First-principles data

crystal & system & functional & remark & result \\
\hline
cubic cadmium telluride & Al_i defect & hybrid DFT (HSE06) & the guest may have taken a host atom's site & shortest Al–Cd bond length, q = +1 2.63 angstrom \\
the reaction CH3CCHCCH3* → CH3CCHCCH2* + H* on Co/Si-terminated CoSi2(110) & - & r2SCAN+rVV10//rev-vdW-DF2 & the same calculation in rev-vdW-DF2 missed its lab check & barrier height from the adsorbed reactant to the transition state 1.07 eV \\
nucleophilic cleavage by F⁻ of the Si–N bond in the SiF3-N(SiH3)2 cluster model of Si3N4 in aqueous media & 2 additional explicit water molecules, 1 M etchant, associative mechanism & LC-ωPBE-D3(BJ)/SMD//B3LYP-D4 & this method missed its lab check; ωB97M-V's Si-N barriers are far below those from measured etch rates & Gibbs free energy of activation ΔG‡ at 25 °C for the greatest climb from the reactants or any previously reached minimum 50.3 kJ/mol; log10 of the reaction rate per bond in 1/s from the Eyring equation at 25 °C with 1 M etchant 4.0 \\
shorted BaTiO3-based FeCAP (P4mm phase, (001) orientation) with Pt(001) electrodes & TiO2-terminated film, 17 cation planes, fcc Pt electrodes clamped to the film lattice, abrupt monodomain model, top interface with a full layer of Sn on the outermost cation sites, polarization pointing into the top interface & LDA on r2SCAN+rVV10 geometries & not checked against measurements & out-of-plane electric field in the film (negative when opposite to the polarization) 2.9 MV/cm \\